compound & symmetry & expt. & theory & computed band gap [eV] \\
\hline
chalcopyrite GaCuS$_{2}$ & I-42d, tetragonal & band gap = 2.4 eV & SCAN0 & 3.07 \\